DFT results

The Mg–Mg complex (MgSi–MgSi) in β-Si3N4 [P63/m] (ground-state configuration in each charge state) was studied in DFT-r2SCAN (remark: the pair may not be bound; the supercell may bias an open shell's anisotropy; not checked against measurements), where its lowest principal value of the elastic dipole (positive if it expands the crystal) (charge -3, Fermi level at the valence band top) equals 25.1 eV, its middle principal value of the elastic dipole (positive if it expands the crystal) (charge -3, Fermi level at the valence band top) equals 34.8 eV and its highest principal value of the elastic dipole (positive if it expands the crystal) (charge -3, Fermi level at the valence band top) equals 36.9 eV. a C_3≡Si• defect near the interface of SiO2 on the polar faces of 4H-SiC (0.8 Å into the 4H-SiC from interface 1, the Si face, (0001), of 4H-SiC against SiO2, total charge 0, reaction: Si-H + H′2 → Si-H′ + HH′) was studied in HISS (remark: one path at one site in one model; an end point may not be fully relaxed; the reactants have a lower arrangement; the products have a lower arrangement; the same calculation in HSE06 missed its lab check), where its reaction energy (final less initial state) equals 0.00 eV. the breaking of the Ga-O bond in a cluster model of Ga2O3, GaCl2(H2O)-OGa(OH)2(H2O), on reaction with HF in the aqueous phase (with 3 extra explicit water molecules and 1 M etchant, route where the new group first attaches to the metal) was studied in B3LYP-D4/C-PCM (remark: this method missed its lab check; the metal has fewer neighbors than in many solids, so may react far more easily than its film; the metal may hold too few waters; ωB97M-V's barriers on metals are below measured ones; forms with a further bridge, which can be much lower, were left out), where its Gibbs energy rise at 25 °C (between the two points that set ωB97M-V's barrier) equals 36.0 kJ/mol. AlSb (F-43m) with Be on 6.25% of the Al sites (1.1×10²¹ cm⁻³) (periodic array of neutral dopants, at the undoped r2SCAN+rVV10 lattice, no spin-orbit coupling) was studied in HSE06 on r2SCAN geometries (remark: not checked against measurements), where its number of free holes per dopant equals 1 and its computed band gap of the undoped host equals 1.738 eV. Within DD-PBE0 on HSE06 geometries, the F–vacancy complex (FO–VHf) in HfSiO4 [I41/amd] (charge 0, spin 1/2, about C1 symmetry, nucleus: F with 1 Si at 1.62 Å and 1 Hf at 2.46 Å, part of the defect, 3.14 Å from the atom with the most spin) (remark: this charge is never the stable one) is found to have an isotropic ¹⁹F hyperfine coupling a of -0.39 MHz, an axial ¹⁹F hyperfine coupling b (A∥ = a + 2b) of 2.94 MHz and a net spin on the atom (in its Voronoi cell) of 0.001 electrons. tetragonal (P42/nmc) Hf0.25Zr0.75O2 with Sr on 6.25% of the cation sites and compensating vacancies on 3.12% of the O sites (stress-free, one quasi-random Zr23Hf7Sr2O62 cell) was studied in r2SCAN+rVV10 (remark: the tetragonal cell is distorted, and is tetragonal only on average; nearer to cubic than to tetragonal), where its mean Born effective charge of Sr equals 2.56 e, its mean Born effective charge of Zr equals 5.40 e, its mean Born effective charge of Hf equals 5.27 e and its mean Born effective charge of O equals -2.68 e. Within RPBE at r2SCAN's lattice, Mg on Hf's site next to Si on Hf's site in HfO2 [Pca21] (charge -3, C1 symmetry, local vibrational mode: the 2nd highest of 2, mainly a stretch of O-Si) (remark: its lab check passed, but had no case like this; may lie within the host's longitudinal optical band) is found to have a harmonic wavenumber of 776 cm-1. The band of the rock of CH3 bonded to Si (the highest in wavenumber of 3 such; 3 modes per cell) at the reacting site before the step O-SiMe3* + AlCl3 → O-AlCl2* + SiMe3Cl (earlier: SiMe3(NMe2) binds at O-H and loses NMe2 as HNMe2) on alpha-cristobalite SiO2 (101) surface carrying 4.9 × 10¹⁴ single silanols/cm² (1.6 nm² per periodic cell) was studied in r2SCAN+rVV10, where its share of the named motion in the band equals 68 %. A Cl-on-C substitution next to a vanadium-on-Si substitution in 4H-SiC (4H polytype, charge +3, spin 1/2, on the quasi-cubic site of C and the quasi-cubic site of Si, about Cs symmetry, nucleus: C with 4 Si at 1.85 to 1.89 Å, 3.96 Å from the atom with the most spin, mean of 2 alike) was studied in r2SCAN on HSE06 geometries, where its net spin on the atom (in its Voronoi cell) equals 0.010 electrons. Within r2SCAN+rVV10, a nearest-neighbor O_Te–O_Te pair on opposite sides of a free-standing 2H-MoTe2 monolayer (remark: such values missed their lab check) is found to have a transition level above valence band (0/-1) of 1.25 eV, a transition level below conduction band (0/-1) of -0.07 eV and a transition level relative to the vacuum level (0/-1) of -3.83 eV. Within PBEsol ΔSCF on r2SCAN+rVV10 geometries, a Cl atom (bonded to Al; accepting an H bond from O; one of 3 alike) of intact adsorbed AlCl3 on AlN(0001), with OH on three in four of the top Al atoms and H2O on the rest (coverage 1.00 per nm²) (remark: not checked against measurements; the slab has an unscreened polarization field; the surface is metastable, as it has a lower form; a bond of the surface opens) is found to have a core-level Cl 2p3/2 binding-energy shift (relative to Cl bonded to Al in gaseous AlCl3) of -3.75 eV. Within r2SCAN on r2SCAN+rVV10 geometries, a surface Ta atom (bonded to 10 Ta, and to B and Cl of the adsorbate; 0.1 Å above the adsorbate-free surface's top heavy atom; Ta-Ta 2.77 to 3.39 Å, Ta-adsorbate B 2.23 Å, Ta-adsorbate Cl 2.54 Å) beside reacted BCl3 (split into BCl (on Ta) and 2 × Cl (on Ta)) on bare Ta(110) slab (adsorbed at an areal density of 0.81/nm²) (remark: other products may be lower) is found to have a Bader charge of Ta (ground state) of 0.34 e and a Bader charge of Ta (with the core hole, counting its charge) of -0.38 e. Within ωB97X-D3(BJ), the gas-phase abstraction Rh(EtCp)(chd) + Br → Rh(cyclo[CH2CHCHCHCHCH])(EtCp) + HBr (chd: 1,3-cyclohexadiene) is found to have a Hirshfeld charge on the Rh in the first product of 0.30 e, a Br-H distance (new bond in the second product) of 1.42 Å, a Br-H Mayer bond order (new bond in the second product) of 0.99 and a Hirshfeld charge on the Br in the second product of -0.10 e. the reaction SiCH3* → CH3* + Si* on Si/Ti-terminated C54-TiSi2(131) (axes a < b < c) was studied in r2SCAN+rVV10//rev-vdW-DF2 (remark: not checked against measurements), where its reaction energy (each species adsorbed separately) equals 0.14 eV. Within DFT-PBEsol, wurtzite ZnO with Sn on 2.08% of the cation sites and compensating vacancies on 2.08% of the cation sites (stress-free, one quasi-random Zn46SnO48 cell) (remark: not checked against measurements; the gap is narrow, which makes responses unsure) is found to have a static permittivity perpendicular to c (at fixed strain) of 10.41 and a static permittivity along c (at fixed strain) of 11.21. the first intermediate in the aqueous cleavage of the Si-O bond of Si(CF3)(OH)2-OSiH3 (a cluster model of a low-k film or a silane's monolayer) by HF2⁻ (3 further explicit waters, etchant at 1 mol/L, associative path; at this point: adduct) was studied in ωB97M-V/SMD//B3LYP-D4, where its Si-O Wiberg bond order (bond to the leaving group) equals 0.67, its intrinsic atomic orbital charge on the central Si equals 1.77 e, its intrinsic atomic orbital charge on the leaving O equals -1.02 e and its Si-F Wiberg bond order (new bond) equals 0.46. Dissolved La in VN [P-6m2] (rich limits set by the pure elements or spontaneous vacancies, ignoring other compounds) was studied in RPBE on r2SCAN geometries (remark: the same calculation in r2SCAN missed its lab check; this route is in doubt), where its equilibrium activation energy of diffusion by V vacancies, from its most stable site (V-rich) equals 5.20 eV and its equilibrium activation energy of diffusion by V vacancies, from its most stable site (N-rich) equals 3.25 eV. Y-doped polar orthorhombic HfO2 (Pca2₁) with Y on 12.5% of cation sites and charge-compensating vacancies on 3.12% of O sites (film orientation (111), biaxial strain +2%, one Hf28Y4O62 SQS, switching path: uniform, via tetragonal) was studied in r2SCAN+rVV10, where its mean travel of the anions relative to the cations equals 0.408 Å and its effective charge of an anion over its travel equals -1.98 e. The reaction C2H4(g) → C2H4* (addition to dangling bonds; one C atom bonds to each site) at two top atoms that face each other across a trough (bare Ge and bare Ge) on otherwise H-covered Ge(110) (1.36 nm² cell) was studied in HSE06-D3(BJ)//r2SCAN+rVV10 (remark: r2SCAN+rVV10 missed its lab check on barriers), where its activation barrier (from the adsorbed state) equals 0.26 eV, its transition-state energy (relative to the separated reactants) equals -0.37 eV, its reverse barrier equals 1.92 eV and its overall barrier (largest rise from any state to a later one) equals 0.26 eV. Within r2SCAN on r2SCAN+rVV10 geometries, a Ta atom (bonded to 5 Cl, and to O of the surface) of intact adsorbed TaCl5 on bare, unpassivated (-111) surface of the monoclinic polymorph of ZrO2 (adsorbed at an areal density of 0.75/nm²) is found to have a Bader charge of Ta (ground state) of 2.62 e, a Bader charge of Ta (with the core hole, counting its charge) of 2.34 e and an adsorbate's gain of Bader electrons with the core hole (which overstates the charge transfer) of 0.39. the reaction Rh(EtCp)(cod)* → Rh(EtCp)* + cod* on Rh(211) (cod: 1,5-cyclooctadiene) was studied in harmonic transition-state theory on RPBE//rev-vdW-DF2 (remark: an adsorbate's ring lies on the surface, and has nearly left its metal; the barrier may be far too high, as the path may not begin at the reactant's lowest pose; DFT didn't follow the whole path), where its log10 of the backward rate constant in s⁻¹ (300 °C, per site at unit coverages) equals -10.8. Within HSE06 ΔSCF, an N atom (bonded to 3 Ga at 1.85 Å; 2.1 Å from the defect's centre; 3.5 Å into the GaN from the interface at the N face (000-1) of GaN) at a Ga vacancy (charge -2; spin moment 1 μB; 4.2 Å into the GaN from the interface at the N face (000-1) of GaN) in a stack of (0001) GaN capped with Al2O3 (remark: atoms' shifts narrowly missed their lab check; one small model of the interface; the glass has partly ordered; the mean of any spin-split line) is found to have a core-level N 1s binding-energy shift (relative to the mean line inside the GaN without the defect) of -2.18 eV. An O atom (bonded to 3 Ga; 3.34 Å from the defect) at interstitial H (charge -1; as a hydroxyl; nearest metals Ga at 2.3 Å, Ga at 2.3 Å, Ga at 2.4 Å, Ga at 2.5 Å and Ga at 2.9 Å) in non-crystalline Ga2O3 was studied in DFT-r2SCAN (remark: such values missed their lab check; a learned potential made the glass; metals trap two of the electrons; includes a lasting rearrangement of the glass), where its quadrupole coupling C_Q of ¹⁷O equals 4.26 MHz and its field-gradient asymmetry η equals 0.76. Within B2GP-PLYP-D3(BJ)//ωB97X-D3(BJ), the gas-phase dissociative ionization e⁻ + MnCp(CO)(NCMe) → MnCp(NCMe)⁺ (rearranged) + CO + 2 e⁻ (NCMe: acetonitrile) (remark: not checked against measurements; a ground state's spin is unsure; spin-contaminated) is found to have a thermochemical threshold energy at 0 K of 5.25 eV.